Computed values

At the PET-OMat-S (machine-learned potential) level, HfZr5N6 [No. 187] (remark: without LO-TO splitting) shows a highest phonon wavenumber at q = 0 (without LO–TO splitting) of 621 cm⁻¹.
At the DFT-PBE level, Co4AlGe [P-6m2] shows an E_f of -0.13 eV/atom.
At the DFT (LDA) level, In2ScAlO6 [No. 8] ([100] axis strained uniaxially by -1%) shows a calculated direct band gap of 2.123 eV.
At the PET-OMat-S (machine-learned potential) level, CoPd [No. 156] ([0001] axis strained uniaxially by +1.2%) shows a volume of 13.4 Å³ per atom.